When cubic WGaI₆ (tungsten gallium iodide) (F4̄3m) is calculated with HSE06 hybrid DFT, the lowest q = 0 optical phonon frequency ν_opt (minus sign if imaginary) is -62.26 cm-1.
When tetragonal Au₂CdSiSe₄ (I4̄2m) is calculated with PET-MAD-S 1.6 (machine-learned potential), the lowest q = 0 optical phonon frequency ν_opt (minus sign if imaginary) is -39.06 cm-1.
We ran SevenNet-l3i5 (machine-learned potential) on monoclinic Cd₄Zn₂S₃Se₃ (C2/m) and found that its lowest q = 0 optical phonon frequency ν_opt (minus sign if imaginary) is -62.64 cm-1.
We ran PET-OMAD-S (machine-learned potential) on AuLiS (Cmcm) and found that its lowest q = 0 optical phonon frequency ν_opt (minus sign if imaginary) is 40.64 cm-1.
We ran PET-OMat-S (machine-learned potential) on rhombohedral NaLaIn₂I₆ (sodium lanthanum indium iodide) (R3) and found that its lowest q = 0 optical phonon frequency ν_opt (minus sign if imaginary) is 28.88 cm-1.
When orthorhombic intermetallic NiIr₂Cu₅ (Pmmm) is calculated with PET-OMat-S (machine-learned potential), the lowest q = 0 optical phonon frequency ν_opt (minus sign if imaginary) is 83.21 cm-1.
When rhombohedral HgCdSTe (R3m) is calculated with Stillinger-Weber (force field), the lowest q = 0 optical phonon frequency ν_opt (minus sign if imaginary) is 55.76 cm-1.
We ran DFT (PBEsol) on tetragonal La₂Lu₂In₂O (lanthanum lutetium indium oxide) (I4/mmm) and found that its lowest q = 0 optical phonon frequency ν_opt (minus sign if imaginary) is 68.65 cm-1.
When CaMgAuSi2 (I-4m2) is calculated with DFT (PBEsol), the lowest q = 0 optical phonon frequency ν_opt (minus sign if imaginary) is 101.8 cm-1.
When rhombohedral La₂NiVO₆ (lanthanum nickel vanadium oxide) (R3̄) is calculated with CHGNet 0.3.0 (machine-learned potential) (remark: not the ground state), the lowest q = 0 optical phonon frequency ν_opt (minus sign if imaginary) is -215.2 cm-1.
We ran r2SCAN meta-GGA on rhombohedral intermetallic Co₄Sn (R3̄m) and found that its lowest q = 0 optical phonon frequency ν_opt (minus sign if imaginary) is 69.07 cm-1.
When orthorhombic intermetallic Pd₂AlPb₃ (Fmm2) is calculated with PET-OMAD-S (machine-learned potential), the lowest q = 0 optical phonon frequency ν_opt (minus sign if imaginary) is 29.36 cm-1.